First-principles data

1. Bi3SbS6 (Pmc21): r²SCAN+rVV10 mass density 6.24 g/cm³, decomposition energy (negative if stable) 5 meV atom⁻¹, cohesive energy (E_coh) 3.30 eV per atom
2. FeTi6N4 (#63), neutral N monovacancy (V_N), μ_N at the N-rich limit: DFT (r2SCAN) E_form 3.59 eV
3. BaNiO2 (#63): r²SCAN+U+rVV10 formation energy per atom -2.01 eV per atom
4. Rb2TiO3 (#12): DFT (r2SCAN) volume 20.3 A^3/atom
5. Fe10Si6B (P-31m), interstitial H: DFT (r2SCAN) Δμ_tot of the cell upon incorporation of a single H atom -1.23 Bohr magnetons, loss of net moment upon insertion of a single hydrogen atom 1.23 Bohr magnetons
6. Li2Zr3N4 (#156): DFT (r2SCAN) volume 11.0 A^3/atom
7. Ba3Ti2O6(O2) (#8): r²SCAN+U+rVV10 formation energy per atom -3.10 eV per atom
8. RbBaTaNb4O9 (#99), (001) facet, slab: large: DFT (r2SCAN) r2SCAN-calculated hydrogen adsorption energy ΔE_H -0.24 eV, r2SCAN-calculated sulfur adsorption energy ΔE_S -1.31 eV, hydrogen adsorption energy minus sulfur adsorption energy with the r2SCAN meta-GGA functional 1.07 eV
9. SiAsS (#2): rev-vdW-DF2 theoretical minimum direct band gap 1.67 eV
10. Gd7Cu15AuTaO32 (#1): r²SCAN+U (remark: the magnetic order is undecided) net magnetization 0.80 μ_B/atom
11. Sr3Cd2As2Se2 (#58), (051) facet: r²SCAN+rVV10 specific surface energy 0.71 J/m^2
12. ordered In0.25Al0.75P (#215): a search for surface states (r²SCAN) theoretical Eg(surface, semilocal) 1.57 eV
13. NaLiMgSnSe4 (P21): r²SCAN+rVV10 net magnetization 0.00 μ_B/atom
14. Pt10Au3Zn9 (#12): DFT (r2SCAN) volume 14.7 A^3/atom
15. Sr4Ti3GeO12 (#128): DFT (r2SCAN) mass density 5.39 g/cm³, decomposition energy (negative if stable) 5 meV atom⁻¹, cohesive energy (E_coh) 6.18 eV per atom
16. Tb2Te2Se (#62): hybrid DFT (HSE06) (remark: 4f levels left out) theoretical minimum direct band gap 0.82 eV, bandgap calculated with spin–orbit coupling (SOC) 0.66 eV